Calculated properties

We ran r2SCAN on CsTlSiF6 (space group P312) and found that its in-plane (ab) electron effective mass is 2.4 m0 and its m_e* along c is 0.54 m0.
We ran r²SCAN+rVV10 on C4H2O4 (space group P21/m) and found that its electron m* at 6° relative to the a–b plane normal is 1.3 m0, its m_e* at 6° from a is 1.6 m0 and its electron mass parallel to the b-axis is 2.3 m0.
When NaCrTi2O6 (space group C2/c) is calculated with r²SCAN+U, the electron mass parallel to the b-axis is 4.8 m0, the electron effective mass in a direction tilted 17 degrees from the c axis is 6.6 m0 and the electron eff. mass (17° off the (100) normal) is 12 m0.
When Rb2SnF6 (space group P-3m1) is calculated with r2SCAN, the in-plane (ab) electron effective mass is 0.66 m0 and the m_e* along c is 0.72 m0.
When CrTa2S6 (space group C2/m) is calculated with r²SCAN+rVV10, the electron mass parallel to the b-axis is 0.56 m0, the m_e* at 13° from [101] is 1.5 m0 and the m_e* at 2° from [10−1] is 16 m0.
When MnFe3(PO4)4 (space group Pmn21) is calculated with r²SCAN+U, the electron mass parallel to the b-axis is 6.3 m0 and the electron effective mass m_e* along the a direction is 21 m0.
We ran r2SCAN on stillwellite-type PbBPO5 and found that its in-plane (ab) electron effective mass is 0.92 m0 and its m_e* along c is 0.75 m0.
We ran r²SCAN+rVV10 on PbSbS2Cl (space group P21/m) and found that its electron mass parallel to the b-axis is 0.12 m0, its m_e* at 8° from a is 2.1 m0 and its electron m* at 8° relative to the a–b plane normal is 4.4 m0.